DFT results

We ran DFT (r2SCAN) on Sn8ZnNi (C222) (-0.75% biaxial strain in the (100) plane) (remark: doubtful) and found that its density of states within about 0.2 eV of the Fermi energy is 0.467 states/eV per atom.
When PtWS2Se2 (C2/m) (at 2 GPa) is calculated with DFT (LDA), the density of states within about 0.2 eV of the Fermi energy is 0.456 states/eV per atom.
We ran DFT (r2SCAN) on VTa5N3 (Cm) and found that its density of states within about 0.2 eV of the Fermi energy is 0.381 states/eV per atom.
When a two-dimensional crystal of Bi2CrS2Te2 (+4.5% biaxial strain in its plane) is calculated with DFT (PBEsol), the density of states within about 0.2 eV of the Fermi energy is 0.535 states/eV per atom, the spin polarization around the Fermi energy is 98.71 % and the highest spin moment of any atom is 3.381 μ_B.
When ordered NiGe0.5Si0.5 (Pmn2_1) (-2% uniaxial strain along [100]) is calculated with DFT (PBE), the density of states within about 0.2 eV of the Fermi energy is 0.288 states/eV per atom, the energy relative to the unstrained structure is 1.425 meV atom⁻¹ and the longitudinal stress in uniaxial tension (+) or compression (−) is -1.222 GPa.
We ran DFT (PBE) on PtNa2GeO4 (P-3m1) and found that its density of states within about 0.2 eV of the Fermi energy is 0.508 states/eV per atom.
We ran WC on Pt3Au (Pm-3m) (on the lattice of Ni3Au) and found that its density of states within about 0.2 eV of the Fermi energy is 0.784 states/eV per atom and its average band velocity magnitude at EF is 5.180 10⁵ m/s.
When VSnSe4 (P-3m1) (+0.75% biaxial strain in the (0001) plane) is calculated with PBE+D3(BJ), the density of states within about 0.2 eV of the Fermi energy is 0.468 states/eV per atom, the spin polarization around the Fermi energy is 71.72 %, the highest spin moment of any atom is 1.315 μ_B, the energy relative to the unstrained structure is 0.931 meV atom⁻¹ and the avg. in-plane stress (+ = tension) is 0.817 GPa.
When Ni3Pt2Co3 (P-4m2) is calculated with rSCAN, the density of states within about 0.2 eV of the Fermi energy is 0.759 states/eV per atom, the spin polarization around the Fermi energy is -60.32 % and the highest spin moment of any atom is 2.099 μ_B.
When simple cubic Sn is calculated with DFT (LDA) (remark: doubtful), the density of states within about 0.2 eV of the Fermi energy is 0.555 states/eV per atom.
We ran DFT (r2SCAN) on AlNi (P-6m2) and found that its density of states within about 0.2 eV of the Fermi energy is 0.358 states/eV per atom and its average band velocity magnitude at EF is 6.519 10⁵ m/s.
When NiTiSi4 (Amm2) (at 8 GPa) is calculated with DFT (LDA), the density of states within about 0.2 eV of the Fermi energy is 0.559 states/eV per atom.
When NiCo3Ge4 (R3) (+1.6% biaxial strain in the (0001) plane) is calculated with DFT (LDA) (remark: doubtful: the k-mesh, or the interpolation on it, may be too coarse), the density of states within about 0.2 eV of the Fermi energy is 0.428 states/eV per atom.
We ran DFT (PBE) on Cu4LaCaGe4 (C2/m) and found that its density of states within about 0.2 eV of the Fermi energy is 0.336 states/eV per atom.
When NbPCl (P3m1) is calculated with optB88-vdW, the density of states within about 0.2 eV of the Fermi energy is 0.942 states/eV per atom and the average band velocity magnitude at EF is 2.497 10⁵ m/s.
When Pd2CoTi3Ge3 (Amm2) (+1.5% shear strain between [010] and [001]) is calculated with DFT (PBE), the density of states within about 0.2 eV of the Fermi energy is 0.778 states/eV per atom, the energy relative to the unstrained structure is 0.753 meV atom⁻¹ and the shear stress is 1.063 GPa.
We ran DFT (PBE) on Cu2AgAu (P4/mmm) (remark: doubtful: it relaxed to a cell whose proportions differ from the given one's by over 8%) and found that its density of states within about 0.2 eV of the Fermi energy is 0.259 states/eV per atom and its average band velocity magnitude at EF is 10.70 10⁵ m/s.
When Al2PBi (R3m) is calculated with PBE+D3 (remark: doubtful), the density of states within about 0.2 eV of the Fermi energy is 0.045 states/eV per atom.
When TaN (P6_3/mmc) (on the lattice of MoN) is calculated with DFT (PBE), the density of states within about 0.2 eV of the Fermi energy is 0.271 states/eV per atom.
We ran RPBE on CdCuO2 (P-4m2) and found that its density of states within about 0.2 eV of the Fermi energy is 0.330 states/eV per atom and its average band velocity magnitude at EF is 3.722 10⁵ m/s.
We ran LDA (VWN) on CdS (Fm-3m) (on the lattice of MnS) (remark: doubtful) and found that its density of states within about 0.2 eV of the Fermi energy is 0.082 states/eV per atom.
We ran AM05 on AgPt (P-6m2) and found that its density of states within about 0.2 eV of the Fermi energy is 0.388 states/eV per atom and its average band velocity magnitude at EF is 8.692 10⁵ m/s.
We ran DFT (PBE) on Fe2Ni5 (C2/m) (+4.5% biaxial strain in the (001) plane, other dimensions held) and found that its density of states within about 0.2 eV of the Fermi energy is 1.128 states/eV per atom, its spin polarization around the Fermi energy is -70.36 % and its highest spin moment of any atom is 2.870 μ_B.
When C3Si5 (Cm) is calculated with r2SCAN+rVV10, the density of states within about 0.2 eV of the Fermi energy is 0.196 states/eV per atom.